Simulation summary

Formula & Space group & Case & Functional & Result \\
\hline
Lu2O4 & C2/m, No. 12 & H interstitial & the study of a defect (r2SCAN, against HSE06's band edges) & defect formation energy (DFE) with EF at the center of the band gap, under defect-favoring growth conditions 1.32 eV \\
BaSi4O9 & P321 & interstitial Mg & the study of a defect (r2SCAN, against HSE06's band edges) & defect formation energy (DFE) with EF at the center of the band gap, under defect-favoring growth conditions 1.36 eV; energy to form the interstitial from its elemental reservoir at a mid-gap Fermi level -0.38 eV \\
MoN2 & P-6m2, No. 187 & F substitutional on N & the study of a defect (r2SCAN, against HSE06's band edges) & defect formation energy (DFE) with EF at the center of the band gap, under defect-favoring growth conditions 3.88 eV \\
Sn2Be2AsP3 & C2, No. 5 & Bi substitutional on Sn & the study of a defect (r2SCAN, against HSE06's band edges) & defect formation energy (DFE) with EF at the center of the band gap, under defect-favoring growth conditions 1.62 eV; formation energy of the defect on its preferred site (Fermi level at midgap, most favourable chemical potentials) 1.62 eV \\
CeNBr & P4/nmm, No. 129 & Cu interstitial & the study of a defect (r2SCAN, against HSE06's band edges) & defect formation energy (DFE) with EF at the center of the band gap, under defect-favoring growth conditions 0.67 eV; energy to form the interstitial from its elemental reservoir at a mid-gap Fermi level 0.67 eV \\
CdMg2SeS2 & Cmc21, No. 36 & F interstitial & the study of a defect (r2SCAN+rVV10, against HSE06's band edges) & defect formation energy (DFE) with EF at the center of the band gap, under defect-favoring growth conditions 1.04 eV; energy to form the interstitial from its elemental reservoir at a mid-gap Fermi level -3.13 eV \\
ZnMgSeS & P3m1, No. 156 & As substitutional on Se & the study of a defect (r2SCAN, against HSE06's band edges, with one trapped carrier's self-interaction removed) & defect formation energy (DFE) with EF at the center of the band gap, under defect-favoring growth conditions 0.77 eV \\
ZnTe & P6422, No. 181 & Pb substitutional on Te & the study of a defect (r2SCAN+rVV10, against HSE06's band edges) & defect formation energy (DFE) with EF at the center of the band gap, under defect-favoring growth conditions 2.08 eV \\
ZnCN2 & I-42d, No. 122 & S interstitial & the study of a defect (r2SCAN, against HSE06's band edges) & defect formation energy (DFE) with EF at the center of the band gap, under defect-favoring growth conditions 4.40 eV; energy to form the interstitial from its elemental reservoir at a mid-gap Fermi level 2.43 eV \\
TiZn2O4 & Imma, No. 74 & Cu interstitial & the study of a defect (r2SCAN, against HSE06's band edges, with one trapped carrier's self-interaction removed) & defect formation energy (DFE) with EF at the center of the band gap, under defect-favoring growth conditions 1.64 eV; energy to form the interstitial from its elemental reservoir at a mid-gap Fermi level 1.64 eV \\
Sn7TiO16 & Immm, No. 71 & Ag substitutional on Sn & the study of a defect (r2SCAN, against HSE06's band edges) & defect formation energy (DFE) with EF at the center of the band gap, under defect-favoring growth conditions 3.52 eV \\
InSb & - & Se interstitial & the study of a defect (r2SCAN, against HSE06's band edges) & defect formation energy (DFE) with EF at the center of the band gap, under defect-favoring growth conditions 1.55 eV; energy to form the interstitial from its elemental reservoir at a mid-gap Fermi level 0.68 eV \\
Cu3Ag3P2S8 & P1, No. 1 & Al interstitial & the study of a defect (r2SCAN, against HSE06's band edges) & defect formation energy (DFE) with EF at the center of the band gap, under defect-favoring growth conditions 3.58 eV; energy to form the interstitial from its elemental reservoir at a mid-gap Fermi level 0.94 eV \\
InS & Pnnm, No. 58 & As substitutional on S & the study of a defect (r2SCAN, against HSE06's band edges) & defect formation energy (DFE) with EF at the center of the band gap, under defect-favoring growth conditions 1.08 eV \\
ZnMoO4 & P-1 & Cu on Zn's site & the study of a defect (r2SCAN, against HSE06's band edges) & defect formation energy (DFE) with EF at the center of the band gap, under defect-favoring growth conditions 0.01 eV \\
BeCdGe2As4 & I-4 & interstitial Ni & the study of a defect (r2SCAN, against HSE06's band edges) & defect formation energy (DFE) with EF at the center of the band gap, under defect-favoring growth conditions 1.63 eV; energy to form the interstitial from its elemental reservoir at a mid-gap Fermi level 1.16 eV \\
stannite-type ZnCu2GeS4 & - & Ni substitutional on Cu & the study of a defect (r2SCAN, against HSE06's band edges) & defect formation energy (DFE) with EF at the center of the band gap, under defect-favoring growth conditions 0.63 eV \\
CaGeO3 perovskite & Pnma & Cl on O's site & the study of a defect (r2SCAN, against HSE06's band edges) & defect formation energy (DFE) with EF at the center of the band gap, under defect-favoring growth conditions 2.50 eV \\
MgHg2S3 & Imm2 & interstitial Li & the study of a defect (r2SCAN+rVV10, against HSE06's band edges) & defect formation energy (DFE) with EF at the center of the band gap, under defect-favoring growth conditions -0.02 eV; energy to form the interstitial from its elemental reservoir at a mid-gap Fermi level -2.04 eV \\
Ta2W2O11 & R-3m & Mo on Ta's site & the study of a defect (r2SCAN+rVV10, against HSE06's band edges) & defect formation energy (DFE) with EF at the center of the band gap, under defect-favoring growth conditions -0.42 eV; formation energy of the defect on its preferred site (Fermi level at midgap, most favourable chemical potentials) -0.42 eV \\
ZnSe & - & Ag interstitial & the study of a defect (r2SCAN, against HSE06's band edges) & defect formation energy (DFE) with EF at the center of the band gap, under defect-favoring growth conditions 1.63 eV; energy to form the interstitial from its elemental reservoir at a mid-gap Fermi level 1.63 eV \\
Mo5Cu4O17 & P-1, No. 2 & As substitutional on O & the study of a defect (r2SCAN, against HSE06's band edges) & defect formation energy (DFE) with EF at the center of the band gap, under defect-favoring growth conditions 3.44 eV \\
Cu2HgSiTe3S & Cm & interstitial Na & the study of a defect (r2SCAN+rVV10, against HSE06's band edges) & defect formation energy (DFE) with EF at the center of the band gap, under defect-favoring growth conditions 1.31 eV; energy to form the interstitial from its elemental reservoir at a mid-gap Fermi level -0.71 eV \\
AlZnPSe & R3m, No. 160 & As substitutional on Se & the study of a defect (r2SCAN, against HSE06's band edges, with one trapped carrier's self-interaction removed) & defect formation energy (DFE) with EF at the center of the band gap, under defect-favoring growth conditions 0.20 eV \\
MgCdSn2As4 & I-4 & Zn on Cd's site & the study of a defect (r2SCAN+rVV10, against HSE06's band edges) & defect formation energy (DFE) with EF at the center of the band gap, under defect-favoring growth conditions 0.13 eV; formation energy of the defect on its preferred site (Fermi level at midgap, most favourable chemical potentials) 0.13 eV \\
rhombohedral As2Te3 & - & Cl interstitial & the study of a defect (r2SCAN+rVV10, against HSE06's band edges) & defect formation energy (DFE) with EF at the center of the band gap, under defect-favoring growth conditions 1.33 eV; energy to form the interstitial from its elemental reservoir at a mid-gap Fermi level 0.11 eV \\
Y2HfO5 & Cmcm & interstitial Be & the study of a defect (r2SCAN, against HSE06's band edges) & defect formation energy (DFE) with EF at the center of the band gap, under defect-favoring growth conditions -1.60 eV; energy to form the interstitial from its elemental reservoir at a mid-gap Fermi level -1.85 eV \\
ilmenite-type TiZnO3 & R-3, No. 148 & Cu interstitial & the study of a defect (r2SCAN, against HSE06's band edges) & defect formation energy (DFE) with EF at the center of the band gap, under defect-favoring growth conditions 1.95 eV; energy to form the interstitial from its elemental reservoir at a mid-gap Fermi level 1.95 eV \\
Ag3AsS4 & Pmn21, No. 31 & Cu interstitial & the study of a defect (r2SCAN, against HSE06's band edges) & defect formation energy (DFE) with EF at the center of the band gap, under defect-favoring growth conditions 0.90 eV; energy to form the interstitial from its elemental reservoir at a mid-gap Fermi level 0.25 eV \\
realgar (As4S4) & - & P interstitial & the study of a defect (r2SCAN+rVV10, against HSE06's band edges) & defect formation energy (DFE) with EF at the center of the band gap, under defect-favoring growth conditions 1.19 eV; energy to form the interstitial from its elemental reservoir at a mid-gap Fermi level 1.04 eV \\
Al2SiTe & I-42d, No. 122 & Zn interstitial & the study of a defect (r2SCAN, against HSE06's band edges) & defect formation energy (DFE) with EF at the center of the band gap, under defect-favoring growth conditions 2.04 eV; energy to form the interstitial from its elemental reservoir at a mid-gap Fermi level 1.77 eV \\
Hg4MgSe5 & I-4m2, No. 119 & Zn interstitial & the study of a defect (r2SCAN+rVV10, against HSE06's band edges) & defect formation energy (DFE) with EF at the center of the band gap, under defect-favoring growth conditions 0.13 eV; energy to form the interstitial from its elemental reservoir at a mid-gap Fermi level -1.02 eV \\